{"compound": "TbMg₂ Laves phase", "method": "r2SCAN", "mean Bader basin volume (Tb) [Å³]": 26.9, "mean Bader basin volume (Mg) [Å³]": 23.8}